| Compound | Space group | Theory | DOS near E_F (about ±0.4 eV) [states/eV per atom] |
|---|---|---|---|
| orthorhombic Sr2AgGa3Ge4 | C222 | r²SCAN+D3(BJ) | 0.283 |